First-principles data

Within GGA-PBEsol, the C_Si substitutional defect at the (103) symmetric [010]-tilt grain boundary in C11b WSi2 (one solute atom per 1.00 nm²) (remark: not checked against measurements; the solute relaxes over 1 Å off that site) is found to have a lowest segregation energy, referenced to a substitutional site in bulk WSi2 (negative values favour segregation) of -0.90 eV.